* AlNbO4 (I4_1md): r²SCAN density ρ 4.94 g/cm³, energy above the convex hull of competing phases 58 meV atom⁻¹, cohesive energy (E_coh) 6.60 eV/atom
* AlIn3Li2 (Pmma): r²SCAN density ρ 5.11 g/cm³, energy above the convex hull of competing phases 80 meV atom⁻¹, cohesive energy (E_coh) 2.51 eV/atom, total density of states (TDOS) at EF 0.28 per eV per atom
* As4CuInSi2 (I-42m): r²SCAN density ρ 4.97 g/cm³, cohesive energy (E_coh) 3.51 eV/atom, total density of states (TDOS) at EF 0.019 per eV per atom
* As2HfPdRb2 (P-4m2): r2SCAN+rVV10 density ρ 6.33 g/cm³, cohesive energy (E_coh) 3.93 eV/atom
* CePt5Si (P4/mmm): r²SCAN density ρ 16.11 g/cm³, cohesive energy (E_coh) 6.20 eV/atom, total density of states (TDOS) at EF 0.454 per eV per atom
* O2SSeTh2 (P4mm): r²SCAN density ρ 9.04 g/cm³, energy above the convex hull of competing phases 10 meV atom⁻¹, cohesive energy (E_coh) 7.10 eV/atom
* LaOOsP (P4/nmm): r²SCAN density ρ 8.94 g/cm³, energy above the convex hull of competing phases -99 meV atom⁻¹, total density of states (TDOS) at EF 0.19 per eV per atom
* In2KS3 (P-3m1): r2SCAN+rVV10 density ρ 4.38 g/cm³, energy above the convex hull of competing phases 60 meV atom⁻¹, cohesive energy (E_coh) 3.52 eV/atom, total density of states (TDOS) at EF 0.20 per eV per atom